Computed values

## ordered Tl2SiTe2.5Se0.5 [P2_1, #4]
DFT-HSE06 results
theoretical band gap: 1.06 eV

## (11-1) K2HgZn2GeTe6 surface [C2/c, #15]
DFT-r2SCAN results
surface energy: 0.23 J/m2

## PbAl9P9Te2S36 [P1, #1]
DFT-HSE06 results
theoretical band gap: 1.80 eV

## Mn2NiGa2B2 [P2/m, #10]
DFT-r2SCAN results
density: 7.44 g/cm³
energy above competing phases: 161 meV/atom
cohesive energy: 4.43 eV/atom
states at Fermi level: 0.25 per eV per atom

## Cu2Bi4Te [R-3m, #166]
r2SCAN+rVV10 results
states at Fermi level: 0.237 per eV per atom

## Zn2SnAs2I2 [P-4m2, #115]
r2SCAN+rVV10 results
density: 5.22 g/cm³
energy above competing phases: 1 meV/atom
cohesive energy: 2.70 eV/atom

## LiTiOF [Cc], no spin
DFT-r2SCAN results
volume: 9.2 Å³/atom

## ordered Ba0.5Sr0.5HfO3 [Pmn2_1, #31]
DFT-HSE06 results
theoretical band gap: 5.50 eV

## TmTh2Pt2AgSn3 [Imm2, #44]
r2SCAN+rVV10 results
bulk modulus: 106 GPa

## LuSc3Ir4 [Im-3m, #229]
DFT-r2SCAN results
shear modulus: 64 GPa
Young's modulus: 171 GPa

## Mg2Zr6CN7 [Fm-3m, #225]
r2SCAN, from the optical spectrum results
plasma energy of the free electrons: 5.45 eV

## CdAlSbTe [R3m, #160], temperature: 300
Boltzmann equation in PET-MAD, on a structure that the potential relaxed and DFT didn't results
mean lattice thermal conductivity at 300 K by the Boltzmann equation in a learned potential: 8.20 W/(m K)
lattice thermal conductivity in its best direction at 300 K by the Boltzmann equation in a learned potential: 9.03 W/(m K)
lattice thermal conductivity in its worst direction at 300 K by the Boltzmann equation in a learned potential: 6.55 W/(m K)
ratio of the best direction's lattice thermal conductivity to the worst's at 300 K by the Boltzmann equation in a learned potential: 1.38
mean lattice thermal conductivity with one isotope of each element at 300 K by the Boltzmann equation in a learned potential: 8.35 W/(m K)
mean width of the phonons, as a share of their frequency, at 300 K by the Boltzmann equation in a learned potential: 0.92 %